First-principles data

r²SCAN predicts that Ni₈GaAs₂ (C2/m) has a mean Ni Bader volume of 10.9 Å3, a mean Ga Bader volume of 11.7 Å3 and a mean As Bader volume of 14.2 Å3. r²SCAN gives BaBiAlO₄ (P2₁/m) a mean Ba Bader volume of 25.5 Å3, a mean Bi Bader volume of 23.5 Å3, a mean Al Bader volume of 3.5 Å3 and a mean O Bader volume of 17.4 Å3. r²SCAN gives orthorhombic Cu₈SiS₆ a mean Cu Bader volume of 12.7 Å3, a mean Si Bader volume of 5.3 Å3 and a mean S Bader volume of 20.7 Å3. r²SCAN predicts that neodymium oxide fluoride (NdOF) (Pnma) has a mean Nd Bader volume of 16.0 Å3, a mean O Bader volume of 12.8 Å3 and a mean F Bader volume of 12.9 Å3. r²SCAN gives KCuPdS5 (P21/m) a mean K Bader volume of 21.6 Å3, a mean Cu Bader volume of 12.9 Å3, a mean Pd Bader volume of 19.6 Å3 and a mean S Bader volume of 23.4 Å3. r²SCAN gives SrZnP₂ (Pnma) a mean Sr Bader volume of 18.7 Å3, a mean Zn Bader volume of 13.0 Å3 and a mean P Bader volume of 26.3 Å3. r²SCAN gives AmTiO₃Cl (C2/m) a mean Am Bader volume of 18.2 Å3, a mean Ti Bader volume of 7.0 Å3, a mean O Bader volume of 13.7 Å3 and a mean Cl Bader volume of 27.6 Å3. r²SCAN predicts that Ta₄Nb₃Mo₂ (P1̄) has a mean Ta Bader volume of 17.6 Å3, a mean Nb Bader volume of 16.4 Å3 and a mean Mo Bader volume of 18.5 Å3. r²SCAN gives BaCaCu2P2 (P-3m1) a mean Ba Bader volume of 25.7 Å3, a mean Ca Bader volume of 13.2 Å3, a mean Cu Bader volume of 16.5 Å3 and a mean P Bader volume of 26.1 Å3. r2SCAN+rVV10 predicts that Ag₂NCl₃ (C2/m) has a mean Ag Bader volume of 17.6 Å3, a mean N Bader volume of 15.8 Å3 and a mean Cl Bader volume of 27.7 Å3. r2SCAN+rVV10 gives Mg₂Sn₂As₃P (C2) a mean Mg Bader volume of 7.1 Å3, a mean Sn Bader volume of 24.2 Å3, a mean As Bader volume of 38.2 Å3 and a mean P Bader volume of 36.2 Å3. r2SCAN+rVV10 predicts that spinel Y₂CdSe₄ has a mean Y Bader volume of 15.1 Å3, a mean Cd Bader volume of 22.5 Å3 and a mean Se Bader volume of 36.6 Å3. r2SCAN+rVV10 gives TaClF₈ (Pcca) a mean Ta Bader volume of 8.7 Å3, a mean Cl Bader volume of 13.7 Å3 and a mean F Bader volume of 15.1 Å3. r²SCAN predicts that Ag7AuF12 (Immm) has a mean Ag Bader volume of 18.9 Å3, a mean Au Bader volume of 17.6 Å3 and a mean F Bader volume of 13.2 Å3. r²SCAN predicts that Ce₃Nd₄PmN₈ (R3̄m) has a mean Ce Bader volume of 17.8 Å3, a mean Nd Bader volume of 17.9 Å3, a mean Pm Bader volume of 17.0 Å3 and a mean N Bader volume of 15.6 Å3. r2SCAN+rVV10 predicts that RbLi₂As (Pmmn) has a mean Rb Bader volume of 32.6 Å3, a mean Li Bader volume of 4.2 Å3 and a mean As Bader volume of 57.6 Å3. r²SCAN gives FrCuF3 (P4/mbm) a mean Fr Bader volume of 33.9 Å3, a mean Cu Bader volume of 11.0 Å3 and a mean F Bader volume of 14.2 Å3. r²SCAN predicts that AgCrO4 (P21/c) has a mean Ag Bader volume of 15.8 Å3, a mean Cr Bader volume of 7.3 Å3 and a mean O Bader volume of 15.3 Å3. r²SCAN predicts that HfCoAl₄ (Pmma) has a mean Hf Bader volume of 16.8 Å3, a mean Co Bader volume of 29.5 Å3 and a mean Al Bader volume of 11.7 Å3. r²SCAN predicts that Pd₁₄AuZn (Amm2) has a mean Pd Bader volume of 15.1 Å3, a mean Au Bader volume of 17.2 Å3 and a mean Zn Bader volume of 11.1 Å3. r²SCAN gives Ba2CuZn (Amm2) a mean Ba Bader volume of 36.5 Å3, a mean Cu Bader volume of 33.0 Å3 and a mean Zn Bader volume of 33.2 Å3. r²SCAN predicts that Sr₃Ag₄Sn₄ (Immm) has a mean Sr Bader volume of 20.1 Å3, a mean Ag Bader volume of 24.6 Å3 and a mean Sn Bader volume of 32.7 Å3. r²SCAN gives La₃Pt₃Zn (Cmcm) a mean La Bader volume of 22.3 Å3, a mean Pt Bader volume of 27.4 Å3 and a mean Zn Bader volume of 17.2 Å3. r²SCAN gives Tl2Cu2CrSe4 (C2/m) a mean Tl Bader volume of 28.5 Å3, a mean Cu Bader volume of 12.8 Å3, a mean Cr Bader volume of 11.1 Å3 and a mean Se Bader volume of 26.8 Å3.